Computed values

formula; symmetry; case; theory; result; measured
Li4TaBiNb2O12; R3, #146; -; GGA-PBEsol; "a 5.176 Å; c 27.80 Å; theoretical density 6.144 g/cm³; mean NN distance 1.950 Å; mean Nb–neighbor distance (6 nearest neighbors) 1.990 Å"; -
BaAl2P2; P6_3/mmc, #194; -; GGA-PBE; "a 3.982 Å; c 17.94 Å; theoretical density 3.413 g/cm³; mean NN distance 2.628 Å; shortest interatomic contact 2.480 Å"; -
LaTiGe2; Cmcm, #63; -; GGA-PBEsol; "a 4.196 Å; lattice constant b 19.31 Å; c 4.149 Å; theoretical density 6.562 g/cm³; mean NN distance 2.710 Å; shortest interatomic contact 2.485 Å"; -
rock-salt lithium iodide; -; -; r²SCAN; "a 5.996 Å; theoretical density 4.124 g/cm³; mean NN distance 2.998 Å; mean Li–neighbor distance (6 nearest neighbors) 2.998 Å"; a = 6 Å (rock salt, X-ray diffraction), density 4.115 g/cm³ (NaCl structure)
cubic aluminum phosphide; -; Ge dopant on an Al site (Ge_Al), 1 out of 27; GGA-PBE; "a 5.502 Å; average of the 4 shortest interatomic distances from the doping site 2.395 Å; atomic volume change ΔΩ/Ω0 -0.211 %"; -
ordered Sb2Se1.5Te1.5; P-1, #2; -; GGA-PBEsol; "a 4.144 Å; lattice constant b 7.182 Å; c 10.00 Å"; -
Al3As2Bi; I-4m2, #119; -; GGA-PBEsol; "a 4.167 Å; c 17.68 Å; theoretical density 4.758 g/cm³; mean NN distance 2.523 Å; shortest interatomic contact 2.490 Å"; -
HfZrTiN3; Imm2, #44; C dopant on a N site (C_N) (site 1 of 3), x_C = 6.67%; GGA-PBEsol; "a 3.141 Å; lattice constant b 4.449 Å; c 9.416 Å; average of the 6 shortest interatomic distances from the doping site 2.204 Å; atomic volume change ΔΩ/Ω0 0.540 %"; -
GeBi2Te4; R-3m, #166; -; rVV10; "a 4.431 Å; c 41.90 Å"; a = 4.322 Å (trigonal)
Al6PAs5; Pm; Zn substituting for Al (site 5 of 6), 1 in 12; r²SCAN; "a 6.886 Å; lattice constant b 3.992 Å; c 9.788 Å; average of the 4 shortest interatomic distances from the doping site 2.431 Å; atomic volume change ΔΩ/Ω0 -0.130 %"; -
Ga2Al3As5; Imm2; -; GGA-PBE; "a 4.063 Å; lattice constant b 20.30 Å; c 5.731 Å; theoretical density 4.181 g/cm³; mean NN distance 2.483 Å; shortest interatomic contact 2.480 Å"; -
CrN (chromium nitride); I4/mmm, #139; O dopant on a N site (O_N), 1 out of 16; GGA-PBEsol; "a 2.889 Å; c 4.067 Å; average of the 6 shortest interatomic distances from the doping site 2.115 Å; atomic volume change ΔΩ/Ω0 0.564 %"; -
ordered In0.5Ga0.5As; Cm, #8; -; GGA-PBE; "a 13.98 Å; lattice constant b 4.217 Å; c 7.327 Å; theoretical density 5.219 g/cm³; mean NN distance 2.542 Å; angle β between the conventional lattice vectors a and c 99.91 deg"; -
tetragonal zircon bismuth vanadate; -; -; r²SCAN; "a 7.309 Å; c 6.454 Å; theoretical density 6.240 g/cm³; mean NN distance 1.829 Å; shortest interatomic contact 1.718 Å"; a = 7.303, c = 6.458 Å (dreyerite, zircon type), density 6.25 g/cm³ (dreyerite, X-ray)
HfZr2TiN4; R3m, #160; -; r²SCAN; "a 3.179 Å; c 31.05 Å"; -
ScAlN2; R-3m; -; GGA-PBEsol; "a 3.030 Å; c 14.68 Å; theoretical density 4.268 g/cm³; mean NN distance 2.109 Å; shortest interatomic contact 2.083 Å"; -
HfTa2C3; P-3m1, #164; -; r²SCAN; "a 3.196 Å; c 7.817 Å"; -
D019 Mg0.25Cd0.75; -; -; GGA-PBE; "a 6.285 Å; c 5.121 Å"; a = 6.23 Å (hP8)
IrPdGe; P4/nmm, #129; -; GGA-PBEsol; "a 3.839 Å; c 6.272 Å; theoretical density 13.34 g/cm³; mean NN distance 2.418 Å; shortest interatomic contact 2.387 Å"; -
HfZr2CN2; Immm, #71; -; GGA-PBE; "a 3.262 Å; lattice constant b 4.611 Å; c 9.811 Å"; -
K2TaNbO6; P4/mmm; -; GGA-PBEsol; "a 3.988 Å; c 7.977 Å"; -
ZrNb3C4; R-3m, #166; P dopant on a C site (P_C) (next to 3 Nb and 3 Zr), x_P = 25%; r²SCAN; "a 3.257 Å; c 33.64 Å; average of the 6 shortest interatomic distances from the doping site 2.619 Å; atomic volume change ΔΩ/Ω0 10.52 %"; -
LaNbO4 (lanthanum niobate); I4_1/a, #88; -; r²SCAN; "a 5.403 Å; c 11.61 Å; theoretical density 5.798 g/cm³; mean NN distance 1.974 Å; shortest interatomic contact 1.868 Å"; LaNbO4 (monoclinic, C2/c): density 5.906 g/cm³ (powder, X-ray density, XRD unit cell)
Ag3Zn3Sn2; Pmm2, #25; Cd dopant on a Sn site (Cd_Sn) (site 2 of 2), 1 out of 8; r²SCAN; "a 4.453 Å; lattice constant b 5.984 Å; c 5.573 Å; average of the 12 shortest interatomic distances from the doping site 2.978 Å; atomic volume change ΔΩ/Ω0 -0.509 %"; -